We ran DFT-PBE on ScTiN2 (space group #59) and found that its V/N is 10.5 Å3/atom.
We ran DFT-PBEsol on ScHfIr4 (space group F-43m) and found that its D(E) averaged from about 0.2 eV below to about 0.2 eV above EF is 0.696 states/eV per atom.
When Sr2RuPbO6 (space group #87) is calculated with DFT-HSE06, the magnetic moment per atom is 0.26 μB/atom.
We ran PET-OMat-S (machine-learned potential) on gamma-brass (Cu5Zn8) and found that its E_form is -0.10 eV per atom. When it is measured, the formation enthalpy is -158 kJ/mol, or -0.126 eV/atom (298 K).
We ran PET-MAD-S 1.6 (machine-learned potential) on Sn2PbSi (space group #156) and found that its bulk elastic modulus is 43 GPa.
We ran DFT-PBE on Mn2Fe3Ni5 (space group #10) (ε_biax = -3% in the (001) plane) (remark: doubtful) and found that its strain energy is 15.46 meV per atom.
When AlSb2AsTe5 (space group P3m1) is calculated with DFT (LDA), the E_form is -0.09 eV per atom.
We ran r²SCAN+rVV10 on Mo2S2SeTe (space group #156) and found that its theoretical band gap Eg is 0.43 eV.